With rev-vdW-DF2, we obtain for the Ru(CH3NC(CH3)NCH2) moiety bound to the (10-11) face of elemental ruthenium a shortest bond from adsorbate Ru to surface Ru of 2.46 Å, a shortest bond from adsorbate C to surface Ru of 2.13 Å, a shortest bond from adsorbate N to surface Ru of 2.08 Å, a longest C-N bond length within the adsorbate of 1.47 Å, a C-C bond length within the adsorbate of 1.50 Å and a Ru-N bond length within the adsorbate of 2.08 Å.